First-principles data

Calculations on an In atom (bonded to 5 O; 3.52 Å from the defect) at an O vacancy (charge 0; the missing O was bonded to 1 In and 3 Zn; nearest metals Zn at 1.7 Å, Zn at 1.9 Å, In at 2.0 Å, Zn at 2.5 Å and Ga at 3.5 Å) in amorphous InGaZnO4 with HSE06 on r2SCAN geometries (remark: such values missed their lab check, which had only other elements; a learned potential made the glass; it may ionize in a larger cell) yield a quadrupole coupling constant C_Q of ¹¹⁵In of 143 MHz. With r2SCAN-D4//ωB97X-D3(BJ), we obtain for the dissociative attachment of a free electron to GeH2(NH2)2 (gas phase, products GeH(NH2)2⁻ and H) (remark: not checked against measurements) a 0 K thermochemical limit for the reaction of 1.97 eV. Calculations on an ordered monolayer of the phosphonic acid C4H11O3P (R-PO(OH)2 → RPO3H* + H*, R = butyl, H* on a surface anion) on clean (101) facet of anatase-phase TiO2 (2.58 molecules/nm², 1 per cell) with BEEF-vdW on rev-vdW-DF2 geometries (remark: this kind of calculation missed its lab check; such changes were mostly too negative) yield a ΔWF upon coating (vacuum-level offset, band bending not included) of -1.27 eV. Calculations on an interstitial Cr atom (Cr_i) in Al7GaN8 (space group Cm) (atomically ordered alloy, growth limit most favourable to defect formation, chromium chemical potential of -0.46 eV measured from the element) with r2SCAN with HSE06 band edges (remark: a lower state may be missing; an unsure finite-size correction; not checked against measurements) yield a charge-state +4 formation energy (EF at the VB maximum) of -0.15 eV, a charge-state +3 formation energy (EF at the VB maximum) of -0.57 eV, a charge-state +2 formation energy (EF at the VB maximum) of 1.37 eV and a defect formation enthalpy with the Fermi energy at midgap of 6.60 eV. Calculations on Sc-doped polar orthorhombic Hf0.5Zr0.5O2 (Pca2₁) with Sc on 6.25% of cation sites and charge-compensating vacancies on 1.56% of O sites ((111) film under +1% biaxial strain, one quasirandom Hf15Zr15Sc2O63 supercell, lowest of the unconstrained polarization-reversal paths found, 32 f.u. reversed) with r2SCAN+rVV10 yield a transition-state cell volume normalized per cation site of 33.68 Å^3 and a computed band-gap energy (at the transition state) of 4.38 eV. With PBE0-D3(BJ)//ωB97X-D3(BJ), we obtain for gaseous HfPhCl3 (name: trichloro(phenyl)hafnium) (remark: not checked against measurements) an IP_vert of 9.35 eV, an adiabatic ionisation potential (AIP) of 8.86 eV, a VEA of 0.80 eV, an EA_ad of 0.94 eV and an E(neutral) − E(anion) at the anion's equilibrium geometry of 1.82 eV. With optB88-vdW//r2SCAN+rVV10, we obtain for the reaction O-H* + HfCp(NMe2)3 → O-Hf(C5H5)(NMe2)2* + HNMe2 (HfCp(NMe2)3 = (cyclopentadienyl)tris(dimethylamido)hafnium) on methylated amorphous SiO2 (a model of SiOCH), with 2.8 Si-CH3 and 1.4 OH per nm² (1.45 nm² cell) (remark: r2SCAN+rVV10 missed its lab check on barriers; one patch of a glass that a learned potential made; the slab may have a lower form) an activation barrier from the adsorbed state of 0.12 eV and a transition-state energy relative to the separated reactants of -1.08 eV. With optB88-vdW//rev-vdW-DF2, we obtain for Al(CH3CH(CH2)CH3)3Cl → Al(CH3CH(CH2)CH3)3 + Cl (all species adsorbed, RuAl(100), Al termination) (remark: this method puts whole depositions too far uphill) a reaction energy relative to isolated adsorbed species, without coadsorbate interactions of 0.13 eV. Calculations on MoCl5 adsorbed on a full inhibitor layer of N,N-dimethylaniline (bound by PhNMe2 → C8H10N* + ½ H2; 2.0 per nm²), less one molecule per cell, on W(110) (clean surface) (lateral cell area 1.48 nm², under 10 Pa of gas) with transition-state theory on rev-vdW-DF2//r2SCAN+rVV10 (remark: not checked against measurements; with estimated vibrations) yield a log10 of the equilibrium fractional coverage of the molecular (non-dissociated) precursor state at 400 °C, ignoring its reactions of 0.0. With B2GP-PLYP-D3(BJ)//ωB97X-D3(BJ), we obtain for gas-phase negative ion formation via e⁻ + AlF2Br → AlFBr + F⁻ (remark: not checked against measurements) a 0 K thermochemical limit for the reaction of 3.18 eV. With r²SCAN, we obtain for Ga9Pd2Lu3 (space group Immm) (r²SCAN geometry, a < b < c setting) a ρ₀λ product along a (constant mean free path approximation) of 30.6 ×10⁻¹⁶ Ω m², a ρ₀λ product along b (constant mean free path approximation) of 36.1 ×10⁻¹⁶ Ω m², a (ρ₀λ)_c, constant mean free path of 43.1 ×10⁻¹⁶ Ω m² and a resistivity times electron mean free path (same λ for all states, from the directional mean of the conductivity) of 35.9 ×10⁻¹⁶ Ω m². Calculations on the reaction Si-C + H2 → Si-H + H-C of one molecule with one Si-C bond in CH2-bridged OSG (SiCOH) with CH2 at 25% of the bridging sites (modeled as Si32C16O48H32) (attack on Si bonded to 2 O and 2 C, cleaving one 1.87 Å bond to C that carries 2 H and 2 Si, at 107°, 111° and 116° to that bond, site chosen for low product energy) with rev-vdW-DF2 on r2SCAN+rVV10 geometries (remark: not checked against measurements; the glass is a bond-switching model) yield a pre-reaction complex (PRC) formation energy from the free gas molecule and the empty glass host of -0.15 eV. With RPBE + a Boltzmann size-effect model, we obtain for alpha-Ti3SiC2 (no grain boundaries, completely diffuse surface scattering, orientation average) (remark: not checked against measurements; its bulk resistivity comes from a calculation that missed its lab check) a ρ_film (5 nm, 295 K) of 35.2 μΩ·cm, a ρ_film (10 nm, 295 K) of 27.2 μΩ·cm, a ρ_film (20 nm, 295 K) of 23.1 μΩ·cm and a ρ_film (50 nm, 295 K) of 20.7 μΩ·cm. With r²SCAN, we obtain for an In atom (bonded to 5 O; 3.78 Å from the defect) at interstitial H (charge +1; as a hydroxyl; nearest metals Zn at 2.3 Å, Zn at 2.5 Å, In at 2.5 Å, In at 2.7 Å and In at 2.9 Å) in amorphous mixed oxide of indium, gallium and zinc in the atomic proportions 5:1:6 (remark: not checked against measurements; a learned potential made the glass; without the cell's charged background, about 0.2 eV higher per unit of positive charge; with the core hole its sign may differ) a ΔEB(In 1s, initial state) with respect to the pristine-film In average of 0.42 eV and a defect-induced initial-state shift in the In 1s binding energy of the same atom of 0.05 eV. Calculations on HfO2, polar orthorhombic phase (Pca21) ((011) film, ε_biax = +3%, homogeneous ferroelectric switching, oxygen-crossing path, Pbcm intermediate structure) with r2SCAN+rVV10 yield a mean anion displacement relative to the cations of 0.773 Å and an effective charge per anion over the polarization reversal path of -2.07 e. Calculations on Zn(CHO2)(H2O)5⁺ (aq) (octahedral, singlet, ligand bound by 1 carboxyl O; ligand, in any protonation state: formate) with ωB97M-V/SMD//B3LYP-D4 with no outer waters yield a net atomic charge of zinc from intrinsic atomic orbitals of 1.56 e, a q_IAO(CHO2 ligand) of -0.79 e, a mean IAO charge of the aqua ligands of 0.05 e and a highest IAO charge on any H atom of 0.434 e. With r2SCAN ΔSCF, we obtain for the B-Zn pair (B_Si–Zn_Si) in diamond cubic Si (charge -1, atom: Zn with 3 Si at 2.33 Å and 1 B at 2.98 Å, part of the defect) (remark: such values missed their lab check, which had only other elements; one k-point can split like atoms by about 0.3 eV) an initial-state Zn 2p binding-energy shift with respect to the Zn_Si defect with charge -2 of 0.48 eV. With GGA-PBEsol, we obtain for Ag at the Σ19(331)[1-10] STGB in fcc Cu (Γ = 1/1.11 atoms/nm²) (remark: only its sign in r2SCAN was checked against measurements) a ΔW_sep per solute atom (Rice-Wang), solute at the most stable site of either fracture surface, negative for embrittlement of -0.39 eV. Calculations on the gas-phase dissociation Si(iBu)F3 → Si(iBu)F2 + F with r2SCAN-D4//ωB97X-D3(BJ) (remark: not checked against measurements) yield a bond strength (BDE, 0 K) of 6.89 eV. Calculations on the gas-phase reaction Ag(hfac)(SMe2) → Ag(hfac) + Me2S (hfac: hexafluoroacetylacetonato) with ωB97M(2)//PBE0-D3(BJ) (remark: not checked against measurements) yield a bond dissociation enthalpy at 298 K of 120.3 kJ mol⁻¹. With r2SCAN+rVV10, we obtain for Ta(NtBu)(NEt2)3 adsorbed on hydroxylated bixbyite Y2O3(111), with 3.1 bridging OH per nm² (0.52 intact molecules per nm²) a surface deformation energy of 0.04 eV, a ΔE_def of the adsorbate of 0.09 eV, an interaction energy (E_int) of the distorted fragments, adsorbate and surface of -1.61 eV and a nonlocal dispersion contribution to the adsorption energy of -0.92 eV. Calculations on the reaction CoCl2* + B* → CoCl* + BCl* on Co(0001) with harmonic transition-state theory on r2SCAN+rVV10//rev-vdW-DF2 (remark: the same calculation in rev-vdW-DF2 missed its lab check on barriers; the saddle is only one stage's, and another may be higher; a lower path, on which other bonds change too, may exist; DFT didn't follow the whole path) yield a log10 of the forward rate coefficient in s⁻¹ per surface site at 200 °C, for unit coverages of the reactants of 8.8, a log10 of the forward rate coefficient in s⁻¹ per surface site at 300 °C, for unit coverages of the reactants of 9.5, a log10 of the forward rate coefficient in s⁻¹ per surface site at 400 °C, for unit coverages of the reactants of 9.9 and a 300 °C reverse rate constant per site at unit coverages, log10(k/s⁻¹) of 5.6. With r2SCAN+rVV10, we obtain for the reaction Ge-H* + Hf(NMe2)4 → Ge-Hf(NMe2)3* + HNMe2 (ligand exchange on a hydrogen-ended surface) on Ge(111) surface with every top-layer Ge atom singly H-terminated (1.25 nm² simulation cell) (remark: not checked against measurements) an adsorption energy before reaction (negative if bound) of -0.61 eV, a reaction energy from separated reactants to separated products of -0.42 eV, an energy change from separated reactants to products still adsorbed on the surface of -0.85 eV and a product desorption energy of 0.43 eV. With harmonic transition-state theory on rev-vdW-DF2, we obtain for SiCl3N(C(CH3)(NCH(CH3)2))(CH(CH3)2)* decomposition to SiCl3* and iPr-amd* on NiSi(111) with Ni/Si termination (iPr-amd: N,N'-diisopropylacetamidinate) (remark: this method missed its lab check on barriers; only an estimate, as no saddle converged) a 300 °C reverse rate constant per site at unit coverages, log10(k/s⁻¹) of -11.8 and a reactive sticking coefficient at 300 °C (log10) of -7.7.